DFT results

Crystal, Symmetry, Case, Functional, Remark, Result
ScAl3, "Pm-3m, cubic", "L1_2 structure, uniaxial tension along [211], all other stress components relaxed", r²SCAN, past the first instability in r2SCAN, "transverse strain (perpendicular to the load and to [01-1], at 17.5% tensile strain) -3.4 %; transverse strain (perpendicular to the load and to [01-1], at 20% tensile strain) -3.8 %; transverse strain (perpendicular to the load and to [01-1], at 22.5% tensile strain) -4.3 %; transverse strain (perpendicular to the load and to [01-1], at 25% tensile strain) -4.9 %; transverse strain (perpendicular to the load and to [01-1], at 27.5% tensile strain) -5.6 %"
ZrSi2, Cmcm, "C49 structure, axes c < a < b, in tension along [010], other stresses relaxed", r²SCAN, -, "transverse strain (perpendicular to the load and to [100], at 15% tensile strain) -2.5 %; transverse strain (perpendicular to the load and to [100], at 17.5% tensile strain) -3.1 %; transverse strain (perpendicular to the load and to [100], at 20% tensile strain) -3.8 %; transverse strain (perpendicular to the load and to [100], at 22.5% tensile strain) -4.5 %"
InP, P63mc, "wurtzite structure, in tension along [2-1-10], other stresses relaxed", r²SCAN, -, "transverse strain (perpendicular to the load and to [0001], at 15% tensile strain) -6.2 %; transverse strain (perpendicular to the load and to [0001], at 17.5% tensile strain) -7.4 %; transverse strain (perpendicular to the load and to [0001], at 20% tensile strain) -8.8 %; transverse strain (perpendicular to the load and to [0001], at 22.5% tensile strain) -10.2 %; transverse strain (perpendicular to the load and to [0001], at 25% tensile strain) -11.8 %; transverse strain (perpendicular to the load and to [0001], at 27.5% tensile strain) -13.8 %"
HfB2, "P6/mmm, hexagonal", "AlB2 structure, under uniaxial tensile stress along [2-1-10]", r²SCAN, past the first instability in r2SCAN, "transverse strain (perpendicular to the load and to [0001], at 12.5% tensile strain) -0.3 %; transverse strain (perpendicular to the load and to [0001], at 15% tensile strain) -0.4 %; transverse strain (perpendicular to the load and to [0001], at 17.5% tensile strain) -0.5 %; transverse strain (perpendicular to the load and to [0001], at 20% tensile strain) -0.7 %; transverse strain (perpendicular to the load and to [0001], at 22.5% tensile strain) -0.9 %; transverse strain (perpendicular to the load and to [0001], at 25% tensile strain) -1.1 %"